Within r²SCAN+rVV10, the Ti-Ta-Cd compound TiTaCd2 (space group P4/mmm) is found to have a magnetization M of 0.28 Bohr magnetons per atom.
Within LDA, the W-Fe compound W3Fe (space group Cmmm) is found to have a magnetization M of 0.47 Bohr magnetons per atom.
Li3RhO4 (lithium rhodium oxide) (space group Cmmm) (+2% biaxial strain in the (010) plane, other dimensions held) was studied in r²SCAN, where its magnetization M equals 0.00 Bohr magnetons per atom.
Within vdW-DF-cx, MnAu5 (space group P-62m) is found to have a magnetization M of 0.71 Bohr magnetons per atom.
1T-vanadium diselenide (space group P-3m1) was studied in AM05+SOC, where its magnetization M equals 0.21 Bohr magnetons per atom.
ZrNb2ReS8 (space group P3m1) (-1.6% biaxial strain in the (0001) plane) was studied in HISS (remark: doubtful), where its magnetization M equals 0.16 Bohr magnetons per atom.
copper(II) orthovanadate (space group P-1) was studied in HSE06, where its magnetization M equals 0.23 Bohr magnetons per atom.
Within v2-sregTM, the Sc-Mn-Ni-Sn compound Sc2MnNi2Sn (space group P-3m1) (on the lattice of Sc2MnRu2Sn) is found to have a magnetization M of 0.69 Bohr magnetons per atom.